Calculated properties

Calculations on the (100) surface of Be2Zn3SSe4 (I-4m2) (5.7 Å film) with DFT-r2SCAN yield a specific surface energy of 0.5 J m⁻².

With DFT-HSE06, we obtain for the (101) surface plane of V4MoIr5 (P4/mmm) (5.4 Å thick) a calculated E_gap of 0.0 eV.

Calculations on Ga2SSe2 (Imm2) with DFT-r2SCAN yield a unit cell dimension a of 3.835 Å, a length of lattice vector b of 11.40 Å and a c-axis lattice parameter of 5.563 Å.

Calculations on a 2D form of Hf2PtS3Se3 with DFT-r2SCAN yield a VBM depth below vacuum of 6.0 eV.

With DFT-PBEsol, we obtain for neutral V_Ag in FePd9Ag2 (P4/mmm) (24-atom simulation cell, with respect to the elemental phases) a defect formation energy of 1.6 eV.

With DFT-r2SCAN, we obtain for the (110) surface plane of Ta2NbMo3 (P4/mmm) (6.8 Å thick) (remark: doubtful) an average DOS within approximately ±0.2 eV of the Fermi level of 1.026 states/eV per atom.

With HSE12s, we obtain for VCr8 (I4/mmm) a calculated E_gap of 0.0 eV.

Calculations on Ca_Nb in trigonal LN (1 in every 8 substituted) with GAM yield a net spin magnetisation per cell of 2.999 Bohr magnetons and a largest local magnetic moment (spin contribution) of 0.670 Bohr magnetons.